Computed values

With ωB97M-V/SMD//B3LYP-D4 with 12 explicit outer waters plus a DLPNO-CCSD(T) correction found without them, we obtain for the 2-electron reduction of aqueous [AsO2(HPO4)(OH)]²⁻, with uptake of 2 H⁺, to [As(PO4)(OH)2]²⁻ and H2O (ligand, in any protonation state: phosphate) (remark: the method's mean absolute error on like measurements is 0.08 V) a standard reduction potential vs SHE of 0.44 V. Calculations on nickel at the Σ13 (431) symmetric tilt boundary about the [-111] axis in fcc copper (on Cu sites, solute coverage 1.02 atoms/nm²) with r2SCAN + Landauer transport (remark: this method missed its lab check on pure metals' clean boundaries; the solute hardly binds there; the solute's site lies off the boundary plane; may not be converged) yield a specific resistance added to the clean boundary's of 0.010 fΩ m², a specific resistance of 0.152 fΩ m², a mean electron reflection probability of 14.9 % and a Landauer conductance per area of 0.9836 ×10¹⁵ S/m². Calculations on diffusion of Mo along the (11-24)[1-100] symmetric tilt GB in hcp Ru with RPBE (remark: the same calculation in r2SCAN missed its lab check) yield an activation energy including any defect formation (along [1-100]) of 2.83 eV, an activation energy including any defect formation (along [22-4-3]) of 2.70 eV, an activation energy in the easiest direction minus the bulk's of -2.20 eV and an activation energy in the easiest direction minus the bulk's, plus the segregation energy of -2.32 eV. With r2SCAN+rVV10, we obtain for a C atom (in a molecule with no bond to the surface; bonded to H, 2 C and Hf; one of 8 alike) of intact adsorbed Hf(MeCp)2Me(OMe) on (0001) surface of β-Si3N4 with NH2 and NH coverages of 6.0 and 6.0 nm⁻² (adsorption density 0.67 nm⁻²) a bond length C-H of 1.08 Å, a shortest bond length C-C of 1.41 Å, a longest bond length C-C of 1.42 Å, a bond length C-Hf of 2.50 Å and a height above the adsorbate-free surface's top heavy atom of 4.0 Å. With HSE06, we obtain for a Pd atom occupying a Zr lattice site in HfZrO4 [P-1] (ordered compound, μ_i set to the pure elements) (remark: a hybrid suits this metal reservoir poorly; not checked against measurements) a formation energy with Fermi level at valence band top (charge -4) of 25.20 eV. Calculations on the reactant complex of the gas-phase oxidative addition RhCp(CO) + PH3 → RhH(PH2)Cp(CO) (calculated as a singlet) with ωB97X-D3(BJ) yield an entropy at 298 K and 1 bar relative to the separated reactants of -147.9 J/(mol K) and a total Hirshfeld charge on the first reactant's atoms of -0.12 e. With r2SCAN, we obtain for an O atom (bonded to 1 In and 2 Ga; 3.01 Å from the defect) (the lower in shift of 2 such) at interstitial H (charge -1; as H on metal; nearest metals Ga at 1.5 Å, In at 2.5 Å, Ga at 2.8 Å, Ga at 2.9 Å and Ga at 3.2 Å) in amorphous indium-gallium oxide (1:5 In:Ga) (remark: not checked against measurements; a learned potential made the glass; usually not the lowest form at this charge; without the cell's charged background, about 0.2 eV higher per unit of positive charge; with the core hole its sign may differ) an initial-state O 1s binding-energy shift (relative to its element's mean in the defect-free film) of -0.03 eV and an initial-state O 1s binding-energy shift (relative to the same atom without the defect) of -0.25 eV. Calculations on a defect pair of a Mg atom occupying a Ga lattice site and a Fe atom occupying a Ga lattice site in monoclinic Ga2O3 (charge state -1, total spin 5/2, Ga sites with CN = 6 (avg. Ga–O 2.00 Å) and CN = 6 (avg. 2.00 Å), point group ≈ C1) with PBEsol on HSE06 geometries yield a net spin on all the Fe atoms of 4.04 electrons, a net spin on all the Ga atoms of 0.07 electrons, a net spin on all the Mg atoms of 0.00 electrons and a net spin on all the O atoms of 0.89 electrons. Calculations on a free-standing (101) slab of tetragonal (P42/nmc) HfO2 with 6 cation layers (indexed on a 3.6 × 3.6 × 5.2 Å cell, with 2 H2O taken up on each face, doped with 2 Al for Hf and 1 O vacancy per 45 Å² cell, dopants in the outermost cation layer at the face with the lower vacuum level before doping) with r2SCAN+rVV10 (remark: not checked against measurements; includes the doped film's leaving its phase) yield a solution energy (taking up corundum and giving off monoclinic HfO2) of 0.078 eV per Al. Calculations on MgZnO2 (Pmc21) with 6.25% of the Mg sites occupied by Zr (1.3×10²¹ cm⁻³) (ordered alloy supercell, periodic charge-neutral doping, pristine r2SCAN lattice constants, SOC not included) with r2SCAN (remark: not checked against measurements) yield a band velocity relative to the undoped band's (corrected for the array's band folding, at the Fermi surface) of 0.98, a spectral weight kept by the unfolded band (at the Fermi surface) of 93 %, a share of the band on Zr (at the Fermi surface) of 2.4 % and a share of the band on the replaced atom before doping (at the Fermi surface) of 0.5 %. Calculations on the aqueous cleavage of the Si-O bond of Si(OSiH3)F2-OSiH3 (a cluster model of SiO2) by acid hydrolysis with H3O⁺ (1 further explicit water, etchant at 1 mol/L, associative path) with ωB97M-V/SMD//B3LYP-D4 (remark: this method missed its lab check; with so few waters the separated reactants lie too high, so the etchant seems too reactive) yield a Gibbs energy of the fourth intermediate relative to the separated reactants (adduct, 25 °C) of 86.4 kJ/mol, a Gibbs energy of the fifth intermediate relative to the separated reactants (adduct, 25 °C) of 85.4 kJ/mol, a Gibbs energy of the fourth transition state relative to the separated reactants (Si-O breaks, 25 °C) of 85.7 kJ/mol and a Gibbs energy of the product complex relative to the separated reactants (25 °C) of 61.1 kJ/mol. With harmonic transition-state theory on RPBE//rev-vdW-DF2, we obtain for the reaction CH3CO* → CH3C* + O* on Al-terminated NiAl(100) a log10 of the forward rate constant in s⁻¹ (200 °C) of 9.8, a log10 of the forward rate constant in s⁻¹ (300 °C) of 10.4, a log10 of the forward rate constant in s⁻¹ (400 °C) of 10.8 and a log10 of the backward rate constant in s⁻¹ (300 °C, per site at unit coverages) of 1.5. With ωB97M-V/C-PCM//B3LYP-D4 with no outer waters, we obtain for the aqueous complexation of the [Cd(C2H4NO2)(H2O)4]⁺ cation by the C2H4NO2⁻ anion to produce [Cd(C2H4NO2)2(H2O)2] + 2 H2O (ligand, in any protonation state: glycinate) (remark: the same calculation in ωB97M-V/SMD missed its lab check) a log10 of the binding constant at 25 °C of 13.5. With r2SCAN+rVV10, we obtain for the etch step NF3(g) → F (on 1 Al) + NF2 (on 1 O), with the surface's O-Al and O-Al formed (NF3 breaking its N-F bond) on clean α-Al2O3(0001) (1.37 nm² surface cell) (remark: not checked against measurements; a lower path may exist) an activation barrier (from the adsorbed state) of 0.35 eV, a transition-state energy (relative to the separated reactants) of -0.25 eV, a reverse barrier of 1.75 eV and an overall barrier (largest rise from any state to a later one) of 0.35 eV. Calculations on gaseous WCl5(NMe3)⁻ (triplet, anion of: pentachloro(trimethylamine)tungsten) with ωB97X-D3(BJ) yield a shortest W-Cl distance (center to ligand) of 2.354 Å, a longest W-Cl distance (center to ligand) of 2.366 Å, a W-N distance of 2.379 Å, a smallest Cl-W-Cl angle of 88 degrees, a largest Cl-W-Cl angle of 177 degrees and a smallest Cl-W-N angle of 85 degrees. With r2SCAN, we obtain for a (V_N + 2H) defect near the interface of Al2O3 with the Al0.25Ga0.75N(0001) substrate (depth 1.5 Å in the Al0.25Ga0.75N, Ga-polar (0001) face against Al2O3, interface 1) (remark: one site in one model; the defect moves or rebonds away from this site; its depth differs with its charge; not checked against measurements) a binding energy (positive if bound) relative to 2 separate atoms of interstitial H 5.0 Å into the Al0.25Ga0.75N (Fermi level at mid-gap of Al0.25Ga0.75N) of 1.65 eV. With HSE06, we obtain for a defect pair of an O monovacancy and a Hf atom occupying a Ge lattice site in alpha-quartz GeO2 [P3_121] (ground-state configuration in each charge state) (remark: not checked against measurements) a slope of the formation energy with tensile biaxial strain in the (001) plane (charge +2, Fermi level at the valence band top) of 30 meV/%, a slope of the formation energy with tensile strain under uniaxial stress along [100] (charge +2, Fermi level at the valence band top, minimum over orientations) of 8 meV/% and a slope of the formation energy with tensile strain under uniaxial stress along [100] (charge +2, Fermi level at the valence band top, maximum over orientations) of 16 meV/%. With harmonic transition-state theory on rev-vdW-DF2, we obtain for the reaction AlClI* → AlCl* + I* on Al/Cu-terminated η2-CuAl(001) (axes b < c < a) (remark: this method missed its lab check on barriers) a log10 of the forward rate constant in s⁻¹ (200 °C) of 9.8, a log10 of the forward rate constant in s⁻¹ (300 °C) of 10.3, a log10 of the forward rate constant in s⁻¹ (400 °C) of 10.6 and a log10 of the backward rate constant in s⁻¹ (300 °C, per site at unit coverages) of 9.3. Calculations on a Cu atom occupying an Al lattice site in GaAl3P4 [P-43m] (ordered compound, μ_i set to the pure elements) with r2SCAN with HSE06 band edges + a polaron self-interaction correction (remark: not checked against measurements) yield a formation energy with Fermi level in mid gap of 2.63 eV and a most stable charge with Fermi level in mid gap of -1 e. With PBEsol, we obtain for the band of the bend of GeH bonded to three Ge (2 modes per cell) at the reacting site before the step S-H* + MoO2Cl2 → S-MoO2Cl* + HCl on dimerized Ge(100)-(2×1) slab with one Ge–SH and one Ge–H bond per dimer (all Ge–SH on the same side of the row) (cell area 1.3 nm²) (remark: not checked against measurements; rough, from few k-points) an infrared intensity (per cell, summed over both in-plane directions) of 1100 km/mol. Calculations on an O atom (bonded to 1 Ga and 2 Zn; 2.92 Å from the defect) at an O vacancy holding one H (charge +1; as H on metal; the missing O was bonded to 3 In and 1 Ga; nearest metals Ga at 1.7 Å, In at 2.4 Å, In at 2.4 Å, In at 2.8 Å and Zn at 3.5 Å) in amorphous In-Ga-Zn oxide (In:Ga:Zn = 5:1:6) with LAK on r2SCAN geometries (remark: such values missed their lab check; a learned potential made the glass) yield a quadrupole coupling C_Q of ¹⁷O of 4.88 MHz. With DD-r2SCAN, we obtain for a P atom occupying a N lattice site in w-AlN (spin state with total moment 0 μB for defect charge +4 and 1 μB for defect charge +3) (remark: it has rearranged away from the named sites; the same atoms are lower as another defect; a lower electronic state was found; an unsure charge correction; one vibration describes it poorly; such values missed their lab check) a Huang Rhys factor (charge +4, from the geometry of charge +3) of 26, an effective phonon energy (charge +4, along the +4/+3 configuration coordinate) of 49 meV, a Huang Rhys factor (charge +3, from the geometry of charge +4) of 69, an effective phonon energy (charge +3, along the +4/+3 configuration coordinate) of 38 meV and an emission width at 0 K (electron capture at charge +4) of 0.55 eV. With r2SCAN on r2SCAN+rVV10 geometries, we obtain for a surface W atom (bonded to 10 W, and to 2 Cl of the adsorbate; 0.1 Å above the adsorbate-free surface's top heavy atom) beside reacted InCl3 (split into In (on W) and 3 × Cl (on W)) on bare W(110) (coverage 0.88 per nm²) (remark: other products may be lower) a Bader charge of W (ground state) of 0.23 e and a Bader charge of W (with the core hole, counting its charge) of -0.31 e. With ωB97M-V/SMD//B3LYP-D4 with 12 explicit outer waters, we obtain for [Cu(C6H4O2)2]3- (solvent: water) (roughly seesaw, singlet, ligand bound by 4 phenolic O; ligand, in any protonation state: catecholate) a total intrinsic atomic orbital charge on the outer waters of -0.86 e. Calculations on Mg on Si's site next to vanadium (V, which isn't a vacancy) on Si's site in 4H-SiC [P63mc] (in its lowest form at each charge) with HSE06 (remark: its two charges lie on unlike sites or axes; not checked against measurements) yield a transition level above the valence band top at a hydrostatic volume change of -1.5% (0/-1) of 0.795 eV, a transition level above the valence band top at a hydrostatic volume change of +1.5% (0/-1) of 0.788 eV, a transition level above the valence band top at -2% biaxial strain in the (001) plane (0/-1) of 0.818 eV, a transition level above the valence band top at +2% biaxial strain in the (001) plane (0/-1) of 0.617 eV, a transition level above the valence band top at -1% strain under uniaxial stress along [100] in the most favourable orientation (0/-1) of 0.776 eV and a transition level above the valence band top at +1% strain under uniaxial stress along [100] in the most favourable orientation (0/-1) of 0.788 eV. Calculations on an O atom (of a hydroxyl; neighbours Zn at 2.05 Å (which has 5 O), In at 2.22 Å (6 O), In at 2.25 Å (6 O); H at 0.967 Å; 0.97 Å from the defect) at interstitial H (charge +1; as a hydroxyl; nearest metals Zn at 2.6 Å, In at 2.7 Å, In at 2.8 Å, Ga at 3.2 Å and Ga at 3.2 Å) in InGaZnO4 (amorphous, low density, 5.53 g/cm³) with LAK with a full core hole on r2SCAN geometries (remark: such values missed their lab check; a learned potential made the glass; includes a lasting rearrangement of the glass) yield a shift of the onset of the O K-edge absorption (relative to the same atom without the defect) of 1.77 eV and a shift of the centroid of the O K-edge absorption (relative to the same atom without the defect) of 0.77 eV. Calculations on an In atom (neighbours O at 2.17, 2.24, 2.24, 2.24 and 2.31 Å; nearest metal Ga at 2.96 Å; 1.95 Å from the defect) with the most spin in its sphere at an O vacancy with one H 3.2 Å away (charge 0; as H on metal; the missing O was bonded to 4 In; the metals nearest to the vacant site are In at 1.9 Å, In at 2.0 Å, In at 2.4 Å, In at 3.8 Å and In at 3.8 Å) in amorphous indium-gallium oxide (3:1 In:Ga) with LAK on r2SCAN geometries (remark: not checked against measurements; a learned potential made the glass; it may ionize in a larger cell; the isotropic part lacks core polarization; this form is never the stable one in HSE06) yield an isotropic ¹¹⁵In hyperfine coupling of 4155 MHz, a principal ¹¹⁵In hyperfine value (smallest in size) of 4080 MHz, a principal ¹¹⁵In hyperfine value (middle in size) of 4082 MHz and a principal ¹¹⁵In hyperfine value (largest in size) of 4302 MHz. Calculations on a Zn atom (bonded to 4 O at 1.97 to 2.04 Å) in amorphous indium-zinc oxide (1:2 In:Zn) (defect-free quenched configuration #5) with LAK on r2SCAN geometries (remark: such values missed their lab check; a learned potential made the glass) yield a quadrupole coupling C_Q of ⁶⁷Zn of 21.5 MHz. Calculations on a Cr atom occupying a Ta lattice site in Aurivillius-phase SrBi2Ta2O9 [Cmc2_1] with HSE06 (remark: a charge may not be stable; this method missed its lab check on levels) yield a zero phonon line (electron capture at charge -1) of 2.23 eV, a relaxation energy (electron capture at charge -1) of 1.32 eV, a mean phonon energy (electron capture at charge -1) of 78 meV, a lower bound on the Huang Rhys factor (electron capture at charge -1) of 17.0, a classical barrier to nonradiative capture (electron capture at charge -1) of 0.16 eV and an emission peak if radiative (electron capture at charge -1) of 0.91 eV. With RPBE, we obtain for a periodically ordered alloy containing 1 Re_Mo per 16 Mo lattice sites in Mo [Im-3m] (neutral Mo15Re supercell, space group Pm-3m, uniaxial tension along [100], transverse stresses relaxed) a true tensile stress (at 1% tensile strain) of 3.63 GPa, a true tensile stress (at 2.5% tensile strain) of 8.77 GPa, a true tensile stress (at 5% tensile strain) of 16.0 GPa, a true tensile stress (at 7.5% tensile strain) of 21.3 GPa, a true tensile stress (at 10% tensile strain) of 25.0 GPa and a true tensile stress (at 11.2% tensile strain) of 26.0 GPa. With RPBE//rev-vdW-DF2, we obtain for the reaction Ti(N(CH3)2)2Cl2* → Ti(N(CH3)2)2Cl* + Cl* on Al-terminated γ-TiAl(110) precovered with 17.5 Al per nm² (1.37 nm² cell) an energy of the transition state relative to the gas-phase reactant of 0.58 eV and an energy of the transition state less that on the clean surface, both relative to the gas of 0.55 eV. With r2SCAN, we obtain for a defect pair of an Y atom occupying a Zr lattice site and a C atom occupying an O lattice site in monoclinic ZrO2 (charge +3, on the O site with 3 Zr at 2.05 to 2.16 Å, atom: C with 2 O at 1.30 to 1.33 Å and 2 Zr at 2.45 to 2.62 Å, part of the defect) a Bader charge of C (ground state) of 1.14 e.